At the vdW-DF-C09 level, a neutral Mn vacancy in a sheet of Mg2MnI6 (36-atom cell) shows a net magnetic moment of the simulation cell (spin only) of 13 μ_B and a highest spin moment of any atom of 4.216 μ_B.

According to HSE06, Pb substituting for P (4-fold site) in Sr2Zn2P3 (space group P-1) (1 in 12) (remark: doubtful) has a net magnetic moment of the simulation cell (spin only) of 0.500 μ_B and a highest spin moment of any atom of 0.111 μ_B.